Calculated properties

SnGe3C2 (P3m1) by r²SCAN+D3(BJ) (remark: doubtful: it includes the strain energy of another functional's geometry) → energy of formation 0.61 eV/atom
ordered Cd0.25Hg0.5Zn0.25Te0.25S0.75 (Cm, monoclinic) by r2SCAN → mean distance from Te to its 4 nearest neighbours 2.727 Å, mean distance from S to its 4 nearest neighbours 2.538 Å
TlCdFI2 (P2_1/m, monoclinic) by rVV10 (remark: doubtful) → hole mass (harmonic mean over directions) 0.623 m_e
Ti4N3 (I4/mmm) by MS2 (remark: doubtful: it includes the strain energy of another functional's geometry) → energy of formation -1.65 eV/atom
TiNbC (I4_1md, tetragonal) by PBEsol → volume 13.3 Å³/atom
In3AlP3Bi (R3m, rhombohedral) by MN15-L → hole mass (harmonic mean over directions) 0.146 m_e
Ta3Mn2 (R-3m) by r2SCAN → volume 15.0 Å³/atom
2H-BaNiO3 (P63/mmc), -2% uniaxial strain along [0001] by HISS+SOC (remark: without LO-TO splitting) → top optical phonon 711 cm-1